First-principles data

Within r2SCAN, an O atom (bonded to 2 In and 2 Zn; 2.56 Å from the defect) at interstitial H (charge +1; as a hydroxyl; nearest metals In at 2.6 Å, In at 2.7 Å, In at 2.8 Å, Ga at 2.8 Å and Zn at 2.9 Å) in amorphous InGaZnO<sub>4</sub> generated with a cooling rate of 270 K/ps (remark: such values missed their lab check; a learned potential made the glass; includes a lasting rearrangement of the glass) is found to have a ¹⁷O C_Q of 3.30 MHz and an EFG tensor asymmetry of 0.72.